First-principles data

| formula | functional | shortest Al–Mo bond length between adsorbate and surface [Å] | shortest N–Mo bond length between adsorbate and surface [Å] | d(Al–C) in the adsorbate [Å] | d(Al–N) in the adsorbate [Å] | d(C–N) in the adsorbate [Å] |
|---|---|---|---|---|---|---|
| Al(N(CH3)2)(CH3) adsorbed on Mo(110) | rev-vdW-DF2 | 2.66 | 2.24 | 1.97 | 1.95 | 1.47 |